First-principles data

Calculations on SnGeSi in P3m1 (+2% biaxial strain in the (0001) plane, other dimensions held) with HSE06 (remark: without LO-TO splitting) yield a highest zone-center phonon frequency of 451 cm⁻¹.
With PET-OMAD-S (machine-learned potential), we obtain for Zr4Pt4PbGeSn2 in No. 8 a formation energy of -0.97 eV per atom.
Calculations on In2Ga3AlP2As4 in No. 1 with SCAN+rVV10 yield an energy of mixing from Ga5AlP2As4 and In5AlP2As4 in the R3 structure of 11.90 meV/atom.
With r2SCAN, we obtain for K2CdGeS4 in No. 82 a static dielectric constant of 10.9.
With AM05, we obtain for ZrRuFeGe in F-43m a volume of 14.1 Å³ per atom.
Calculations on Lu2CCl2 in R-3m with rVV10 yield a volume of 20.5 Å³ per atom.
Calculations on Ta2PtCu3 in No. 166 with optB88-vdW yield a density of states within about 0.2 eV of the Fermi level of 1.109 states/eV per atom.
Calculations on SrMgSb in No. 139 (external pressure of 4 GPa) with rSCAN yield a computed band gap of 0.00 eV.
Calculations on TiAlC2 in No. 123 with LDA yield a density of states within about 0.2 eV of the Fermi level of 0.518 states/eV per atom, a mean Fermi velocity of 4.325 10⁵ m/s, a shear modulus (Hill average) of 115.6 GPa, a Young's modulus (Hill average) of 298.7 GPa, an elastic constant C11 of 415.1 GPa and an elastic constant C12 of 187.4 GPa.
With HSE06, we obtain for HfPdAgZn in F-43m a formation energy of -0.38 eV per atom.
Calculations on Zr2PbGeS6Se2 in No. 8 with r2SCAN+rVV10 yield a hole mass (harmonic mean over directions) of 0.437 m_e.
With MACE-MPA-0 (machine-learned potential), we obtain for BaMgYWO6 in No. 8 a volume of 14.0 Å³ per atom.